{"formula": "Al(N(CH3)2)(hfac) adsorbed on Al-terminated θ-CuAl2(001)", "case": "hfac: hexafluoroacetylacetonate", "xc": "rev-vdW-DF2", "work function change upon adsorption at one adsorbate per 1.83 nm² [eV]": 0.27, "largest harmonic frequency of the adsorbed species [cm-1]": 3091}
{"formula": "SiClN(CH3)2 adsorbed on Si-terminated TaSi2(10-12)", "xc": "r2SCAN+rVV10//rev-vdW-DF2", "remark": "the same calculation in rev-vdW-DF2 missed its lab check", "formation energy with gas-phase CH₄, NH₃, SiH₄, HCl and H₂ molecules as reference [eV]": -0.61}
{"formula": "BiPtSe", "sg": "P213", "case": "r2SCAN structure", "xc": "LAK + Boltzmann transport with a constant mean free path", "remark": "the same calculation in r2SCAN missed its lab check; the mean Hall coefficient's sign depends on the scattering that is assumed", "295 K ordinary Hall coeff. (low field, − for electrons, + for holes) [×10⁻¹⁰ m³/C]": 2.33}
{"formula": "cyclo[CCHCHCHCH] adsorbed on Rh(111) precovered with 4.0 CO per nm²", "case": "lateral cell area: 1.01 nm²", "xc": "rev-vdW-DF2", "q_ads (Bader) [e]": -0.13, "ΔΦ (after minus before adsorption) [eV]": -0.75, "largest harmonic frequency of the adsorbed species [cm-1]": 3119}
{"formula": "atomic N adsorbed on Si(100)-(2×1), with one F on each dimer atom", "case": "coverage 0.85 per nm²", "xc": "r2SCAN+rVV10", "remark": "not checked against measurements; the gap nearly closes, so it's sensitive to the cell and method; a bond of the surface opens", "ΔE_ads (negative means binding) [eV]": -5.34, "adsorption energy relative to ½ N₂ [eV]": -0.54}
{"formula": "OSiO(ads) → SiO(ads) + O(ads) on NiSi(111) with mixed Ni/Si termination", "xc": "RPBE//rev-vdW-DF2", "remark": "not checked against measurements", "ΔE_rxn (species adsorbed separately) [eV]": -0.30}
{"formula": "wurtzite ZnO with Be on 8.33% of the cation sites", "case": "(0001) film at +2% biaxial strain, one quasi-random Zn44Be4O48 cell", "xc": "r2SCAN+rVV10", "effective coordination number (ECN) of Zn": 4.0, "average length of bonds to Zn [angstrom]": 1.979, "effective coordination number (ECN) of Be": 4.0, "average length of bonds to Be [angstrom]": 1.703, "effective coordination number (ECN) of O": 3.8, "average length of bonds to O [angstrom]": 1.936}
{"formula": "bare Mo(110) substrate", "case": "ordered monolayer of the thiol C12H23F3S (R-SH → RS* + ½ H2, R = 12,12,12-trifluorododecyl)", "xc": "optB88-vdW on rev-vdW-DF2 geometries", "remark": "this kind of calculation missed its lab check", "surface coverage that minimizes the energy per molecule (out of 3.58, 4.09 and 4.77) [molecules/nm²]": 4.09}
{"formula": "gaseous c-C3F6O", "case": "name: hexafluoropropylene oxide", "xc": "ωB97M-V//ωB97X-D3(BJ)", "ionisation energy (vertical) [eV]": 12.69}
{"formula": "amorphous InGaZnO4", "case": "O atom (neighbours Zn at 1.87 Å (which has 4 O), Zn at 1.93 Å (5 O), Ga at 1.95 Å (5 O); 2.6 Å from the defect) at interstitial H (charge -1; as H on metal; nearest metals Ga at 1.8 Å, In at 1.9 Å, Ga at 2.7 Å, Zn at 3.0 Å and In at 3.1 Å)", "xc": "HSE06 on r2SCAN geometries", "remark": "such values missed their lab check; a learned potential made the glass; usually not the lowest form at this charge", "¹⁷O QCC (C_Q) [MHz]": 1.55, "EFG tensor asymmetry": 0.86}
{"formula": "clean tungsten (110) surface", "case": "reaction Hf(NMe2)4 → Hf(NMe2)3* + NMe2* (Hf(NMe2)4 = tetrakis(dimethylamido)hafnium) at a full inhibitor layer of iodoethane (bound by EtI → C2H4* + I* + ½ H2; 2.7 per nm²), 1.48 nm² surface unit cell, gas-phase pressure of 10 Pa", "xc": "transition-state theory on optB88-vdW//r2SCAN+rVV10", "remark": "not checked against measurements; from a constrained structure, not a true saddle; the inhibitors move aside, over an unknown barrier; the product can fall back, so it assumes a further step that takes 1 s; the top may be a constrained point on the way into the layer; with estimated vibrations", "log10 of the net rate per site in s⁻¹ at 150 °C, ignoring competing reactions": -9.8, "log10 of the net rate per site in s⁻¹ at 250 °C, ignoring competing reactions": -11.7, "log10 of the net rate per site in s⁻¹ at 350 °C, ignoring competing reactions": -13.0}
{"formula": "Al", "sg": "Fm-3m", "case": "cleavage on the (211) plane, cut between atomic planes 0.81 Å apart", "xc": "r2SCAN meta-GGA", "areal density of broken bonds [per nm²]": 51.3, "constrained (uniaxial-strain) modulus M normal to the plane [GPa]": 154}
{"formula": "HfF₄(100) facet", "case": "ligand transfer F* + SOCl2 → Cl* + SOFCl, which hands Cl to a top Hf atom (originally bonded to 6 F), A = 1.52 nm² per surface cell", "xc": "r2SCAN+rVV10", "Cl-Hf separation at the saddle point (bond formed in the reaction) [angstrom]": 2.42, "S-F separation at the saddle point (bond formed in the reaction) [angstrom]": 2.30, "r(S-Cl) at the TS, bond broken [angstrom]": 3.15, "r(F-Hf) at the TS, bond broken [angstrom]": 2.00, "lower bound on the magnitude of the transition-state imaginary frequency [cm-1]": 184}
{"formula": "MoC (molybdenum monocarbide)", "sg": "P6̄m2", "case": "interstitial H (Hᵢ) diffusion, tunneling neglected, along the fastest direction [001]", "xc": "r2SCAN + harmonic transition-state theory", "remark": "not checked against measurements; the barrier along one axis is at rougher settings; one hop wasn't confirmed by a DFT saddle, so a barrier may be higher", "log10 diffusivity (m²/s, T = 100 °C)": -11.6, "log10 diffusivity (m²/s, T = 400 °C)": -9.0, "log10 diffusivity (m²/s, T = 800 °C)": -7.7, "effective activation energy of diffusivity, −k_B d(ln D)/d(1/T), at 400 °C [eV]": 0.44, "log10 of the diffusion pre-exponential factor D_0 (m²/s) at 400 °C": -5.7}
{"formula": "gaseous Se(CF3)2", "case": "name: bis(trifluoromethyl)selenium", "xc": "binary-encounter-Bethe (BEB) theory on Hartree-Fock orbitals with an ωB97M-V threshold", "remark": "not checked against measurements", "total ionization cross section at an incident electron energy of 12 eV [Å²]": 0.232, "total ionization cross section at an incident electron energy of 15 eV [Å²]": 0.739, "total ionization cross section at an incident electron energy of 20 eV [Å²]": 1.84, "total ionization cross section at an incident electron energy of 30 eV [Å²]": 4.99, "total ionization cross section at an incident electron energy of 50 eV [Å²]": 8.82, "total ionization cross section at an incident electron energy of 70 eV [Å²]": 10.4}
{"formula": "the aqueous equilibrium [Au(H2O)2]⁺ + C2H2N3⁻ ⇌ [Au(C2H3N3)(OH)] + H2O", "case": "ligand, in any protonation state: 1,2,4-triazole", "xc": "DLPNO-CCSD(T)/CBS//B3LYP-D4 plus ωB97M-V/SMD solvation with no outer waters", "remark": "the same calculation in ωB97M-V/SMD missed its lab check; the method's mean absolute error on like measurements is 9.5 log units", "common logarithm of the equilibrium binding constant at 25 °C": 22.3}
{"formula": "free pair of neutral cesium and iridium atoms", "case": "lowest state found, impact parameter b = 0, vs. E_cm", "xc": "scalar-relativistic ωB97M-V", "remark": "not checked against measurements; lacks spin-orbit coupling, which matters here", "minimum approach distance at an energy of 1 eV [angstrom]": 1.994, "minimum approach distance at an energy of 3 eV [angstrom]": 1.894, "minimum approach distance at an energy of 10 eV [angstrom]": 1.725, "minimum approach distance at an energy of 30 eV [angstrom]": 1.521, "minimum approach distance at an energy of 100 eV [angstrom]": 1.264}
{"formula": "MgO(100) (clean surface)", "case": "etch step SF4(g) → F (on 1 Mg) + SF3 (on 2 Mg and 1 O) (SF4 breaking its S-F bond), 1.41 nm² slab model", "xc": "rev-vdW-DF2//r2SCAN+rVV10", "remark": "not checked against measurements; a barrierless path may exist; the path starts from an adduct; the saddle covers only a later part of the step; the saddle covers only part of the step", "ΔE‡_rev [eV]": 0.10}
{"formula": "gaseous RhCp(C2H4)(CO)", "case": "name: carbonyl(cyclopentadienyl)(ethylene)rhodium", "xc": "binary-encounter-Bethe (BEB) theory on Hartree-Fock orbitals with an ωB97M-V threshold", "remark": "not checked against measurements; Hartree-Fock's electronic state may differ from DFT's", "rate coefficient for ionization by electron impact (Maxwell–Boltzmann distribution, k_BT_e = 2 eV) [m³/s]": 9.5e-16, "rate coefficient for ionization by electron impact (Maxwell–Boltzmann distribution, k_BT_e = 3 eV) [m³/s]": 5.9e-15, "rate coefficient for ionization by electron impact (Maxwell–Boltzmann distribution, k_BT_e = 5 eV) [m³/s]": 3.3e-14, "rate coefficient for ionization by electron impact (Maxwell–Boltzmann distribution, k_BT_e = 10 eV) [m³/s]": 1.6e-13}
{"formula": "platinum adatom defect on an unsupported buckled honeycomb arsenic monolayer", "xc": "HSE06 hybrid DFT", "remark": "the same atoms are lower as another defect; such values missed their lab check", "acceptor level (-/0) above E_v [eV]": 1.85, "acceptor level (-/0) below E_c [eV]": 0.43, "absolute (0/-1) transition level (vacuum level = 0) [eV]": -4.01}
{"formula": "gas-phase dissociative ionization e⁻ + Mo(NtBu)2Cl2 → Mo(NtBu)Cl2 + NtBu⁺ (rearranged) + 2 e⁻", "xc": "r2SCAN-D4//ωB97X-D3(BJ)", "remark": "not checked against measurements; the double hybrid and the other functionals disagree", "thermochemical onset at 0 K [eV]": 10.37}
{"formula": "BaZrO₃ crystallized in a perovskite lattice", "case": "equilibrium I4/mcm lattice, pseudocubic axes a, b, c from shortest to longest", "xc": "DFT (PBEsol)", "remark": "the same calculation in PBEsol on the r2SCAN+rVV10 structure missed its lab check; its symmetry isn't settled", "ion-clamped dielectric constant in the a direction": 4.93, "relative permittivity at optical frequencies for E ∥ b": 4.93, "ε^∞_cc": 4.98}
{"formula": "first intermediate in the aqueous cleavage of the Si-N bond of Si(NH2)3-NH2 (a cluster model of silicon nitride) by OH⁻ with N(CH3)4⁺", "case": "3 further explicit waters, etchant at 1 mol/L, its parts already together, associative path; at this point: adduct", "xc": "B3LYP-D4/C-PCM", "Si–N distance to the leaving group [angstrom]": 1.782, "internuclear separation R(Si–O) of the new bond [angstrom]": 1.813, "bond angle between the newly attached and departing groups [deg]": 90}
{"formula": "aqueous reaction Si(OH)₃-OH + NH₂O⁻ (Si–O bond scission)", "case": "extra explicit waters: 3, etchant: 1 M, mechanism: associative", "xc": "PBE0-D3(BJ)/SMD//B3LYP-D4", "remark": "this method missed its lab check", "complexation free energy at 25 °C (reactant complex minus separated reactants) [kJ mol⁻¹]": -33.1, "relative Gibbs energy of TS1 (Si-O formation, 25 °C, separated reactants taken as zero) [kJ mol⁻¹]": 17.4, "free energy ΔG of the reaction intermediate referenced to infinitely separated reactants (adduct, 25 °C) [kJ mol⁻¹]": 11.9, "G(TS2) − G(separated reactants) for the Si–O bond-breaking step at 25 °C [kJ mol⁻¹]": 48.4, "ΔG of the product complex vs. separated reactants (25 °C) [kJ mol⁻¹]": -9.8}